Calculated properties

We ran r2SCAN meta-GGA on AuSc5Se4 in I4/m and found that its 400–700 nm absorption cross section per volume of a sphere in water in the small-particle limit is 32 μm²/μm³ and its 700–1350 nm absorption cross section per volume of a sphere in water in the small-particle limit is 7.7 μm²/μm³. We ran r2SCAN meta-GGA on orthorhombic Mg2Ni2In in #71 and found that its width of the hyperbolic frequency range is 0.00 eV and its mean imaginary dielectric constant ε₂ due to interband transitions at wavelengths of 800 to 2500 nm is 25.